Calculated properties

harmonic transition-state theory on optB88-vdW//rev-vdW-DF2 gives the reaction AlH3(N(CH3)3)* → AlH2(N(CH3)3)* + H* on Al-terminated Al3Ta(110) precovered with 3.6 N(CH3)2 per nm² (1.4 nm² cell) (remark: the same calculation in rev-vdW-DF2 missed its lab check on clean surfaces' barriers; the layer rearranges into a higher form than its reference, and a lower one may exist; any barrier to entering the layer is left out; only an estimate, as no saddle converged; may be too fast, as any rise to the separated fragments isn't counted) a log10 γ (reaction probability per gas-phase collision with the surface, no blocking by the layer, 300 °C) of -1.0.

LDA on r2SCAN+rVV10 geometries gives a free-standing (111) film of 5 cation layers cut from cubic (fluorite, Fm-3m) CeO2 (at +2% biaxial strain, bare) (remark: not checked against measurements) a γ_surf (mean of both faces, relative to the equally strained crystal) of 1.12 J m-2, an energy relative to the bulk cubic (fluorite, Fm-3m) phase without strain of 421.4 meV per cation, an energy of the equally strained crystal that it was cut from relative to the bulk cubic (fluorite, Fm-3m) phase without strain of 49.8 meV per cation and a magnitude of the vacuum-level offset between the two faces of 0.00 eV.

RPBE//rev-vdW-DF2 gives the reaction HCOOH* → COOH* + H* on Mo(110) precovered with 2.7 CH2CHCH2 per nm² (1.12 nm² cell) (remark: the barrier may be far too high, as the path may not begin at the reactant's lowest pose) a barrier height from the adsorbed reactant to the transition state of 0.27 eV.

HSE06 on r2SCAN geometries gives an In atom (bonded to 5 O; 3.61 Å from the defect) at an O vacancy with one H 2.9 Å away (charge -1; as H on metal; the missing O was bonded to 2 In, 1 Ga and 1 Zn; the metals nearest to the vacant site are In at 1.4 Å, Ga at 1.7 Å, In at 2.5 Å, Zn at 2.5 Å and In at 3.6 Å) in amorphous 3:1:1 indium-gallium-zinc oxide (remark: such values missed their lab check, which had only other elements; a learned potential made the glass; metals trap two of the electrons, and in HSE06 such forms are almost never as stable as charge +1) an indium-115 quadrupolar coupling C_Q of -266 MHz.